Simulation summary

Q: What does Boltzmann equation in PET-MAD, on a structure that the potential relaxed and DFT didn't give for KAuAl2Se4 [I41/acd] (temperature: 300)?
A: The κ_C/(κ_P + κ_C) at 300 K (phonon BTE, ML potential) is 35.44 %, the proportion of heat-carrying phonon scattering due to 4-phonon interactions at 300 K (Peierls-Boltzmann equation, machine-learning force field) is 10.1 %, the MFP below which phonons contribute 50% of κ_lat at 300 K (ML potential, BTE) is 29.3 nm, the aa component of the lattice thermal conductivity tensor at 300 K (phonon Boltzmann equation, ML interatomic potential) is 0.56 W m⁻¹ K⁻¹, the bb component of the lattice thermal conductivity tensor at 300 K (BTE with MLIP force constants) is 0.56 W m⁻¹ K⁻¹ and the κ_L along c at 300 K (MLIP-BTE) is 0.80 W m⁻¹ K⁻¹.

Task: estimate the Boltzmann equation in PET-MAD, on a structure that the potential relaxed and DFT didn't result for KGa₂Al₃SnP₆ [P3m1] (temperature: 300).
Answer: κ_C/(κ_P + κ_C) at 300 K (phonon BTE, ML potential) 0.81 %, proportion of heat-carrying phonon scattering due to 4-phonon interactions at 300 K (Peierls-Boltzmann equation, machine-learning force field) 9.6 %, MFP below which phonons contribute 50% of κ_lat at 300 K (ML potential, BTE) 42.8 nm, aa component of the lattice thermal conductivity tensor at 300 K (phonon Boltzmann equation, ML interatomic potential) 17.77 W m⁻¹ K⁻¹, bb component of the lattice thermal conductivity tensor at 300 K (BTE with MLIP force constants) 17.77 W m⁻¹ K⁻¹ and κ_L along c at 300 K (MLIP-BTE) 2.95 W m⁻¹ K⁻¹

Task: estimate the Boltzmann equation in PET-MAD, on a structure that the potential relaxed and DFT didn't result for Ti₂Co₂SnSe [P4̄m2] (temperature: 300).
Answer: κ_C/(κ_P + κ_C) at 300 K (phonon BTE, ML potential) 1.02 %, proportion of heat-carrying phonon scattering due to 4-phonon interactions at 300 K (Peierls-Boltzmann equation, machine-learning force field) 4.4 %, MFP below which phonons contribute 50% of κ_lat at 300 K (ML potential, BTE) 39.5 nm, aa component of the lattice thermal conductivity tensor at 300 K (phonon Boltzmann equation, ML interatomic potential) 13.81 W m⁻¹ K⁻¹, bb component of the lattice thermal conductivity tensor at 300 K (BTE with MLIP force constants) 13.81 W m⁻¹ K⁻¹ and κ_L along c at 300 K (MLIP-BTE) 11.80 W m⁻¹ K⁻¹

Q: What does Boltzmann equation in PET-MAD, on a structure that the potential relaxed and DFT didn't give for ZnInSbTe [R3m] (temperature: 300)?
A: The κ_C/(κ_P + κ_C) at 300 K (phonon BTE, ML potential) is 0.70 %, the proportion of heat-carrying phonon scattering due to 4-phonon interactions at 300 K (Peierls-Boltzmann equation, machine-learning force field) is 15.5 %, the MFP below which phonons contribute 50% of κ_lat at 300 K (ML potential, BTE) is 127.8 nm, the aa component of the lattice thermal conductivity tensor at 300 K (phonon Boltzmann equation, ML interatomic potential) is 8.71 W m⁻¹ K⁻¹, the bb component of the lattice thermal conductivity tensor at 300 K (BTE with MLIP force constants) is 8.71 W m⁻¹ K⁻¹ and the κ_L along c at 300 K (MLIP-BTE) is 8.80 W m⁻¹ K⁻¹.

Task: estimate the Boltzmann equation in PET-MAD, on a structure that the potential relaxed and DFT didn't result for InGa4As5 [I-4] (temperature: 300).
Answer: κ_C/(κ_P + κ_C) at 300 K (phonon BTE, ML potential) 0.84 %, proportion of heat-carrying phonon scattering due to 4-phonon interactions at 300 K (Peierls-Boltzmann equation, machine-learning force field) 9.8 %, MFP below which phonons contribute 50% of κ_lat at 300 K (ML potential, BTE) 262.8 nm, aa component of the lattice thermal conductivity tensor at 300 K (phonon Boltzmann equation, ML interatomic potential) 19.35 W m⁻¹ K⁻¹, bb component of the lattice thermal conductivity tensor at 300 K (BTE with MLIP force constants) 19.35 W m⁻¹ K⁻¹ and κ_L along c at 300 K (MLIP-BTE) 19.06 W m⁻¹ K⁻¹

Q: What does Boltzmann equation in PET-OMat, on a structure that the potential relaxed and DFT didn't give for Cu₆ThO₈ [Fm3̄m] (temperature: 300, grain: 50)?
A: The κ_C/(κ_P + κ_C) at 300 K (phonon BTE, ML potential) is 3.26 %, the proportion of heat-carrying phonon scattering due to 4-phonon interactions at 300 K (Peierls-Boltzmann equation, machine-learning force field) is 4.2 %, the MFP below which phonons contribute 50% of κ_lat at 300 K (ML potential, BTE) is 77.0 nm, the aa component of the lattice thermal conductivity tensor at 300 K (phonon Boltzmann equation, ML interatomic potential) is 9.50 W m⁻¹ K⁻¹, the bb component of the lattice thermal conductivity tensor at 300 K (BTE with MLIP force constants) is 9.50 W m⁻¹ K⁻¹ and the κ_L along c at 300 K (MLIP-BTE) is 9.50 W m⁻¹ K⁻¹.

Task: estimate the Boltzmann equation in PET-MAD, on a structure that the potential relaxed and DFT didn't result for MgGa₂O₄ [Fd3̄m] (temperature: 300).
Answer: κ_C/(κ_P + κ_C) at 300 K (phonon BTE, ML potential) 4.48 %, proportion of heat-carrying phonon scattering due to 4-phonon interactions at 300 K (Peierls-Boltzmann equation, machine-learning force field) 2.9 %, MFP below which phonons contribute 50% of κ_lat at 300 K (ML potential, BTE) 102.2 nm, aa component of the lattice thermal conductivity tensor at 300 K (phonon Boltzmann equation, ML interatomic potential) 20.77 W m⁻¹ K⁻¹, bb component of the lattice thermal conductivity tensor at 300 K (BTE with MLIP force constants) 20.77 W m⁻¹ K⁻¹ and κ_L along c at 300 K (MLIP-BTE) 20.77 W m⁻¹ K⁻¹
In experiments on it, the thermal conductivity is 16.26 W/(m K) (spinel, single crystal, 298 K).

Q: What does Boltzmann equation in PET-MAD, on a structure that the potential relaxed and DFT didn't give for MgSe [P6₃mc] (temperature: 300, grain: 20)?
A: The κ_C/(κ_P + κ_C) at 300 K (phonon BTE, ML potential) is 0.19 %, the proportion of heat-carrying phonon scattering due to 4-phonon interactions at 300 K (Peierls-Boltzmann equation, machine-learning force field) is 18.9 %, the MFP below which phonons contribute 50% of κ_lat at 300 K (ML potential, BTE) is 78.6 nm, the aa component of the lattice thermal conductivity tensor at 300 K (phonon Boltzmann equation, ML interatomic potential) is 21.89 W m⁻¹ K⁻¹, the bb component of the lattice thermal conductivity tensor at 300 K (BTE with MLIP force constants) is 21.89 W m⁻¹ K⁻¹ and the κ_L along c at 300 K (MLIP-BTE) is 25.67 W m⁻¹ K⁻¹.

Task: estimate the Boltzmann equation in PET-MAD, on a structure that the potential relaxed and DFT didn't result for Zn₂SeS [P4̄m2] (temperature: 300).
Answer: κ_C/(κ_P + κ_C) at 300 K (phonon BTE, ML potential) 0.33 %, proportion of heat-carrying phonon scattering due to 4-phonon interactions at 300 K (Peierls-Boltzmann equation, machine-learning force field) 13.0 %, MFP below which phonons contribute 50% of κ_lat at 300 K (ML potential, BTE) 328.4 nm, aa component of the lattice thermal conductivity tensor at 300 K (phonon Boltzmann equation, ML interatomic potential) 21.10 W m⁻¹ K⁻¹, bb component of the lattice thermal conductivity tensor at 300 K (BTE with MLIP force constants) 21.10 W m⁻¹ K⁻¹ and κ_L along c at 300 K (MLIP-BTE) 20.43 W m⁻¹ K⁻¹

Task: estimate the Boltzmann equation in PET-MAD, on a structure that the potential relaxed and DFT didn't result for WRe2Se4 [P-1] (temperature: 300).
Answer: κ_C/(κ_P + κ_C) at 300 K (phonon BTE, ML potential) 1.38 %, proportion of heat-carrying phonon scattering due to 4-phonon interactions at 300 K (Peierls-Boltzmann equation, machine-learning force field) 5.1 %, MFP below which phonons contribute 50% of κ_lat at 300 K (ML potential, BTE) 92.6 nm, aa component of the lattice thermal conductivity tensor at 300 K (phonon Boltzmann equation, ML interatomic potential) 5.85 W m⁻¹ K⁻¹, bb component of the lattice thermal conductivity tensor at 300 K (BTE with MLIP force constants) 5.80 W m⁻¹ K⁻¹ and κ_L along c at 300 K (MLIP-BTE) 5.58 W m⁻¹ K⁻¹

Task: estimate the Boltzmann equation in PET-MAD, on a structure that the potential relaxed and DFT didn't result for CaMg5Pb3 [Imm2] (temperature: 300).
Answer: κ_C/(κ_P + κ_C) at 300 K (phonon BTE, ML potential) 6.95 %, proportion of heat-carrying phonon scattering due to 4-phonon interactions at 300 K (Peierls-Boltzmann equation, machine-learning force field) 8.7 %, MFP below which phonons contribute 50% of κ_lat at 300 K (ML potential, BTE) 38.6 nm, aa component of the lattice thermal conductivity tensor at 300 K (phonon Boltzmann equation, ML interatomic potential) 3.03 W m⁻¹ K⁻¹, bb component of the lattice thermal conductivity tensor at 300 K (BTE with MLIP force constants) 2.01 W m⁻¹ K⁻¹ and κ_L along c at 300 K (MLIP-BTE) 2.41 W m⁻¹ K⁻¹

Q: What does Boltzmann equation in PET-MAD, on a structure that the potential relaxed and DFT didn't give for La3Ga5HfO14 [P321] (temperature: 300)?
A: The κ_C/(κ_P + κ_C) at 300 K (phonon BTE, ML potential) is 29.40 %, the proportion of heat-carrying phonon scattering due to 4-phonon interactions at 300 K (Peierls-Boltzmann equation, machine-learning force field) is 8.4 %, the MFP below which phonons contribute 50% of κ_lat at 300 K (ML potential, BTE) is 9.0 nm, the aa component of the lattice thermal conductivity tensor at 300 K (phonon Boltzmann equation, ML interatomic potential) is 1.26 W m⁻¹ K⁻¹, the bb component of the lattice thermal conductivity tensor at 300 K (BTE with MLIP force constants) is 1.26 W m⁻¹ K⁻¹ and the κ_L along c at 300 K (MLIP-BTE) is 2.00 W m⁻¹ K⁻¹.

Q: What does Boltzmann equation in PET-MAD, on a structure that the potential relaxed and DFT didn't give for BiCuO₂ [Pbca] (temperature: 300)?
A: The κ_C/(κ_P + κ_C) at 300 K (phonon BTE, ML potential) is 16.52 %, the proportion of heat-carrying phonon scattering due to 4-phonon interactions at 300 K (Peierls-Boltzmann equation, machine-learning force field) is 9.8 %, the MFP below which phonons contribute 50% of κ_lat at 300 K (ML potential, BTE) is 13.4 nm, the aa component of the lattice thermal conductivity tensor at 300 K (phonon Boltzmann equation, ML interatomic potential) is 1.43 W m⁻¹ K⁻¹, the bb component of the lattice thermal conductivity tensor at 300 K (BTE with MLIP force constants) is 1.57 W m⁻¹ K⁻¹ and the κ_L along c at 300 K (MLIP-BTE) is 1.87 W m⁻¹ K⁻¹.

Q: What does Boltzmann equation in PET-OMat, on a structure that the potential relaxed and DFT didn't give for KNd₂AlO₅ [I4/mcm] (temperature: 300)?
A: The κ_C/(κ_P + κ_C) at 300 K (phonon BTE, ML potential) is 14.88 %, the proportion of heat-carrying phonon scattering due to 4-phonon interactions at 300 K (Peierls-Boltzmann equation, machine-learning force field) is 9.3 %, the MFP below which phonons contribute 50% of κ_lat at 300 K (ML potential, BTE) is 9.3 nm, the aa component of the lattice thermal conductivity tensor at 300 K (phonon Boltzmann equation, ML interatomic potential) is 2.45 W m⁻¹ K⁻¹, the bb component of the lattice thermal conductivity tensor at 300 K (BTE with MLIP force constants) is 2.45 W m⁻¹ K⁻¹ and the κ_L along c at 300 K (MLIP-BTE) is 3.19 W m⁻¹ K⁻¹.

Task: estimate the Boltzmann equation in PET-OMat, on a structure that the potential relaxed and DFT didn't result for Mn2TiO6 [P-31m] (temperature: 300).
Answer: κ_C/(κ_P + κ_C) at 300 K (phonon BTE, ML potential) 5.00 %, proportion of heat-carrying phonon scattering due to 4-phonon interactions at 300 K (Peierls-Boltzmann equation, machine-learning force field) 8.0 %, MFP below which phonons contribute 50% of κ_lat at 300 K (ML potential, BTE) 15.8 nm, aa component of the lattice thermal conductivity tensor at 300 K (phonon Boltzmann equation, ML interatomic potential) 9.69 W m⁻¹ K⁻¹, bb component of the lattice thermal conductivity tensor at 300 K (BTE with MLIP force constants) 9.69 W m⁻¹ K⁻¹ and κ_L along c at 300 K (MLIP-BTE) 8.25 W m⁻¹ K⁻¹

Task: estimate the Boltzmann equation in PET-MAD, on a structure that the potential relaxed and DFT didn't result for Be₄Se₃S [P4̄3m] (temperature: 300).
Answer: κ_C/(κ_P + κ_C) at 300 K (phonon BTE, ML potential) 0.60 %, proportion of heat-carrying phonon scattering due to 4-phonon interactions at 300 K (Peierls-Boltzmann equation, machine-learning force field) 5.3 %, MFP below which phonons contribute 50% of κ_lat at 300 K (ML potential, BTE) 198.0 nm, aa component of the lattice thermal conductivity tensor at 300 K (phonon Boltzmann equation, ML interatomic potential) 65.96 W m⁻¹ K⁻¹, bb component of the lattice thermal conductivity tensor at 300 K (BTE with MLIP force constants) 65.96 W m⁻¹ K⁻¹ and κ_L along c at 300 K (MLIP-BTE) 65.96 W m⁻¹ K⁻¹

Q: What does Boltzmann equation in PET-MAD, on a structure that the potential relaxed and DFT didn't give for HgAl₂GeSb₄ [I4̄2m] (temperature: 300, grain: 50)?
A: The κ_C/(κ_P + κ_C) at 300 K (phonon BTE, ML potential) is 1.25 %, the proportion of heat-carrying phonon scattering due to 4-phonon interactions at 300 K (Peierls-Boltzmann equation, machine-learning force field) is 17.8 %, the MFP below which phonons contribute 50% of κ_lat at 300 K (ML potential, BTE) is 133.4 nm, the aa component of the lattice thermal conductivity tensor at 300 K (phonon Boltzmann equation, ML interatomic potential) is 5.26 W m⁻¹ K⁻¹, the bb component of the lattice thermal conductivity tensor at 300 K (BTE with MLIP force constants) is 5.26 W m⁻¹ K⁻¹ and the κ_L along c at 300 K (MLIP-BTE) is 4.46 W m⁻¹ K⁻¹.

Task: estimate the Boltzmann equation in PET-MAD, on a structure that the potential relaxed and DFT didn't result for Ba₆Sr₃Pb₃Cu₆Sn₆Sb₂S₃₂ [R3] (temperature: 300).
Answer: κ_C/(κ_P + κ_C) at 300 K (phonon BTE, ML potential) 49.33 %, proportion of heat-carrying phonon scattering due to 4-phonon interactions at 300 K (Peierls-Boltzmann equation, machine-learning force field) 15.1 %, MFP below which phonons contribute 50% of κ_lat at 300 K (ML potential, BTE) 20.6 nm, aa component of the lattice thermal conductivity tensor at 300 K (phonon Boltzmann equation, ML interatomic potential) 0.42 W m⁻¹ K⁻¹, bb component of the lattice thermal conductivity tensor at 300 K (BTE with MLIP force constants) 0.42 W m⁻¹ K⁻¹ and κ_L along c at 300 K (MLIP-BTE) 0.41 W m⁻¹ K⁻¹

Task: estimate the Boltzmann equation in PET-MAD, on a structure that the potential relaxed and DFT didn't result for Cs₄GaAlBi₄ [Pnma] (temperature: 300).
Answer: κ_C/(κ_P + κ_C) at 300 K (phonon BTE, ML potential) 27.74 %, proportion of heat-carrying phonon scattering due to 4-phonon interactions at 300 K (Peierls-Boltzmann equation, machine-learning force field) 16.7 %, MFP below which phonons contribute 50% of κ_lat at 300 K (ML potential, BTE) 10.6 nm, aa component of the lattice thermal conductivity tensor at 300 K (phonon Boltzmann equation, ML interatomic potential) 0.19 W m⁻¹ K⁻¹, bb component of the lattice thermal conductivity tensor at 300 K (BTE with MLIP force constants) 0.20 W m⁻¹ K⁻¹ and κ_L along c at 300 K (MLIP-BTE) 0.24 W m⁻¹ K⁻¹

Task: estimate the Boltzmann equation in PET-MAD, on a structure that the potential relaxed and DFT didn't result for Cu₂ZnSiS₄ [I4̄2m] (temperature: 300).
Answer: κ_C/(κ_P + κ_C) at 300 K (phonon BTE, ML potential) 2.88 %, proportion of heat-carrying phonon scattering due to 4-phonon interactions at 300 K (Peierls-Boltzmann equation, machine-learning force field) 17.8 %, MFP below which phonons contribute 50% of κ_lat at 300 K (ML potential, BTE) 117.4 nm, aa component of the lattice thermal conductivity tensor at 300 K (phonon Boltzmann equation, ML interatomic potential) 5.05 W m⁻¹ K⁻¹, bb component of the lattice thermal conductivity tensor at 300 K (BTE with MLIP force constants) 5.05 W m⁻¹ K⁻¹ and κ_L along c at 300 K (MLIP-BTE) 4.76 W m⁻¹ K⁻¹

Task: estimate the Boltzmann equation in PET-MAD, on a structure that the potential relaxed and DFT didn't result for La3SbO3 [P-31c] (temperature: 300).
Answer: κ_C/(κ_P + κ_C) at 300 K (phonon BTE, ML potential) 10.49 %, proportion of heat-carrying phonon scattering due to 4-phonon interactions at 300 K (Peierls-Boltzmann equation, machine-learning force field) 4.5 %, MFP below which phonons contribute 50% of κ_lat at 300 K (ML potential, BTE) 31.7 nm, aa component of the lattice thermal conductivity tensor at 300 K (phonon Boltzmann equation, ML interatomic potential) 2.61 W m⁻¹ K⁻¹, bb component of the lattice thermal conductivity tensor at 300 K (BTE with MLIP force constants) 2.61 W m⁻¹ K⁻¹ and κ_L along c at 300 K (MLIP-BTE) 2.21 W m⁻¹ K⁻¹

Q: What does Boltzmann equation in PET-MAD, on a structure that the potential relaxed and DFT didn't give for Ag4ZnP12 [P21] (temperature: 300)?
A: The κ_C/(κ_P + κ_C) at 300 K (phonon BTE, ML potential) is 38.00 %, the proportion of heat-carrying phonon scattering due to 4-phonon interactions at 300 K (Peierls-Boltzmann equation, machine-learning force field) is 16.0 %, the MFP below which phonons contribute 50% of κ_lat at 300 K (ML potential, BTE) is 2.5 nm, the aa component of the lattice thermal conductivity tensor at 300 K (phonon Boltzmann equation, ML interatomic potential) is 0.37 W m⁻¹ K⁻¹, the bb component of the lattice thermal conductivity tensor at 300 K (BTE with MLIP force constants) is 0.60 W m⁻¹ K⁻¹ and the κ_L along c at 300 K (MLIP-BTE) is 0.67 W m⁻¹ K⁻¹.

Task: estimate the Boltzmann equation in PET-MAD, on a structure that the potential relaxed and DFT didn't result for NaCuO₂ [Cmcm] (temperature: 300).
Answer: κ_C/(κ_P + κ_C) at 300 K (phonon BTE, ML potential) 4.42 %, proportion of heat-carrying phonon scattering due to 4-phonon interactions at 300 K (Peierls-Boltzmann equation, machine-learning force field) 15.4 %, MFP below which phonons contribute 50% of κ_lat at 300 K (ML potential, BTE) 10.0 nm, aa component of the lattice thermal conductivity tensor at 300 K (phonon Boltzmann equation, ML interatomic potential) 3.96 W m⁻¹ K⁻¹, bb component of the lattice thermal conductivity tensor at 300 K (BTE with MLIP force constants) 4.49 W m⁻¹ K⁻¹ and κ_L along c at 300 K (MLIP-BTE) 18.37 W m⁻¹ K⁻¹

Q: What does Boltzmann equation in PET-MAD, on a structure that the potential relaxed and DFT didn't give for CuRhO₂ [P6₃/mmc] (temperature: 300, grain: 50)?
A: The κ_C/(κ_P + κ_C) at 300 K (phonon BTE, ML potential) is 0.29 %, the proportion of heat-carrying phonon scattering due to 4-phonon interactions at 300 K (Peierls-Boltzmann equation, machine-learning force field) is 13.7 %, the MFP below which phonons contribute 50% of κ_lat at 300 K (ML potential, BTE) is 93.4 nm, the aa component of the lattice thermal conductivity tensor at 300 K (phonon Boltzmann equation, ML interatomic potential) is 59.23 W m⁻¹ K⁻¹, the bb component of the lattice thermal conductivity tensor at 300 K (BTE with MLIP force constants) is 59.23 W m⁻¹ K⁻¹ and the κ_L along c at 300 K (MLIP-BTE) is 54.04 W m⁻¹ K⁻¹.